Computed values

compound	space group	theory	theoretical density [g cm⁻³]	energy relative to the most stable decomposition products [meV atom⁻¹]	cohesive energy Ec [eV/atom]	total DOS at the Fermi energy [per eV per atom]
ZrIrP	Imm2	r²SCAN	10.71	10	6.65	0.29